compound & symmetry & system & functional & remark & result \\
\hline
amorphous oxide of Ga and Zn in the atomic ratio 1:1 & - & O atom (neighbours Ga at 1.87 Å (which has 4 O), Ga at 1.88 Å (4 O), Zn at 1.99 Å (4 O)), undefected host, quenched structure no. 6, broadening width 1 eV, energies corrected to reproduce the experimental peak in ZnO & LAK with a full core hole on r2SCAN geometries & such values missed their lab check; a learned potential made the glass & O K-edge onset energy (σ = 0.25 Mb) 532.36 eV; normalized first moment of the O K-edge XAS spectrum over 528–548 eV 538.62 eV; location of the 1st of 2 maxima in the O K-edge absorption cross-section 534.6 eV; O K-edge XAS peak position (peak 2 of 2) 536.9 eV \\
HfO$_2$ (polar orthorhombic, No. 29) doped with Ca and W on 6.25% and 6.25% of the cation sites respectively & - & unstressed, one Hf$_{28}$Ca$_2$W$_2$O$_{64}$ SQS, +P to −P along the lowest unconstrained path located, 32 f.u. switched & HSE06 on r2SCAN+rVV10 geometries & - & calculated VBM–CBM gap (at the transition state) 4.1 eV \\
ScAl & Pm-3m, no. 221 & Hf$_{\mathrm{Sc}}$ center, rich limits from the elemental reference phases or the onset of spontaneous vacancy formation, neglecting secondary compound phases & optB86b-vdW on r2SCAN geometries & not checked against measurements & heat of solution of bulk hafnium at the Sc-rich limit 0.53 eV; heat of solution of bulk hafnium at the Al-rich limit -0.42 eV \\
tetragonal ZrO$_2$ (P42/nmc) in which aluminum takes 6.25% of the metal sites by successively filling neighboring metal planes normal to the polar phase's c axis and is compensated by vacancies at 1.56% of the oxygen positions & - & Zr$_{30}$Al$_2$O$_{63}$ supercell, zero stress & r2SCAN+rVV10 & not checked against measurements & Hill-averaged bulk modulus 183 GPa; G$_{VRH}$ 63 GPa \\
vacant Si site near the boundary between Al$_2$O$_3$ and a Si(001) substrate & - & in Si, 4.6 Å from interface 1 (upper Si(001) face in contact with Al$_2$O$_3$), site coordinated by 4 Si & HISS & one site in one model; the defect moves or rebonds away from this site; a nearby site is lower; a lower state of another sort isn't counted; includes a wider rearrangement of the stack; not converged with the cell's size; the same calculation in HSE06 missed its lab check & energy of the 0/-2 charge transition level above the valence-band maximum of silicon 1.02 eV \\
reaction in which H$_3$PO$_4$ cleaves the Ge–N bond of GeF$_3$-NHGe(OH)$_3$, a model fragment of an oxidised germanium nitride surface, in an aqueous medium & - & with 3 extra explicit water molecules and 1 M etchant, via an associative route & LC-ωPBE-D3(BJ)/SMD//B3LYP-D4 & this method missed its lab check; no saddle was found, so a constrained structure stands in for it & activation free energy ΔG‡ from the isolated reactants to TS1 at 25 °C (H transfer with formation of the Ge-O bond) 22.9 kJ mol⁻¹ \\
reaction Ir(hfac)(CO)2(g) + BH3(g) → Ir(s) + BH2OC(CF3)(CHC(CF3)(O))(g) + 2 CO(g) + 1/2 H2(g) & - & hfac: hexafluoroacetylacetonate & RPBE//rev-vdW-DF2 & this method missed its lab check, putting depositions too far uphill & reaction energy from total electronic energies -0.11 eV; ΔG$_{rxn}$ (200 °C, each gas at 1 bar) -1.15 eV; ΔG$_{rxn}$ (300 °C, each gas at 1 bar) -1.36 eV; ΔG$_{rxn}$ (400 °C, each gas at 1 bar) -1.55 eV \\
wurtzite aluminium nitride & P6$_3$mc, no. 186 & Sc$_{\mathrm{Al}}$-Ti$_{\mathrm{Al}}$ pair, most stable configuration of each charge state & r2SCAN & not checked against measurements & lowest principal value of the defect elastic dipole, q = -1, Fermi energy at the valence-band maximum (expansion positive) 2.5 eV; intermediate principal value of the elastic dipole tensor (positive = expansive) for charge state -1, Fermi level at the VBM 25.6 eV; highest elastic dipole principal value for the defect with charge -1, Fermi level at the top of the valence band (expansion positive) 26.4 eV \\
reaction SiH$_3$CH$_3$* → CH$_3$* + SiH$_3$* on the Ni/Si termination of NiSi(111) precovered by PF$_3$ at 2.6 per nm² & - & simulation cell of 1.16 nm² in the surface plane & rev-vdW-DF2 & this method missed its lab check on clean surfaces' barriers; the clean surface was searched harder than the layer & change in transition-state energy from the clean surface, with both energies relative to the gas 0.18 eV \\
wurtzite beryllia & P6$_3$mc, no. 186 & S$_{\mathrm{O}}$ center, neutral charge state & HSE06 (partly with r2SCAN force constants) + T-matrix & not checked against measurements & minimum resonant phonon-scattering frequency, sharp or broad, from the phase shifts δ(ω) 9.0 THz \\
amorphous oxide of In and Zn in the atomic ratio 1:5 & - & random atom, defect-free & r2SCAN ΔSCF & not checked against measurements; a learned potential made the glass & O 1s XPS binding-energy shift from the element's mean in the defect-free film (48-site average) -0.09 eV; O 1s core-level binding energy shift relative to the O average in the defect-free film (minimum over 48 sites) -0.64 eV; O 1s core-level shift (CLS) from the mean O 1s BE of the defect-free film, maximum across 48 sites 0.65 eV; intersite spread in the chemical shift of the O 1s photoelectron binding energy (1σ, 48 sites) 0.29 eV; chemical shift of the O 1s binding energy with respect to its average in the defect-free film, averaged over the 6 O atoms bound to 2 In and 2 Zn -0.20 eV; chemical shift of the O 1s binding energy with respect to its average in the defect-free film, averaged over the 4 O atoms bound to 1 In and 2 Zn -0.40 eV \\
bare anatase TiO$_2$(101) & - & reaction Ti* + ZrCl4(g) → [1 Zr in Ti's place]* + TiCl4(g) at a top Ti atom (originally bonded to 5 O), lateral cell area of 1.55 nm² & r2SCAN+rVV10 & not checked against measurements & energy of reaction for the conversion 0.19 eV \\